bcc Fe (Im-3m), Nb on Fe's site
functional: DFT (PBEsol)
solute local moment: -0.4 μB
change in total magnetic moment due to the defect: -3.2 μB

Ni (nickel), Nb-vacancy complex (Nb_Ni–v_Ni), in the lowest-energy configuration along its migration path
functional: DFT (PBEsol)
solute local moment: -0.2 μB
change in total magnetic moment due to the defect: -5.0 μB